Computed values

Cl_O in a-InGaZnO4 (O site, original bond lengths Zn–O 1.97 Å, Ga–O 2.01 Å, In–O 2.11 and 2.54 Å, E_F at the CBM, referenced to ½Cl2 and ½O2) was studied in HSE06 (relaxed in HSE06) (remark: a learned potential made the glass; not checked against measurements; one site in one model; includes a lasting rearrangement of the glass), where its energy required to form the defect in charge state -1 equals 3.16 eV.
Within RPBE//rev-vdW-DF2, BF(ads) on Ir(211) (remark: the same calculation in rev-vdW-DF2 missed its lab check) is found to have a ΔE_f (vs. BH3(g), HF(g), H2(g)) of -3.02 eV.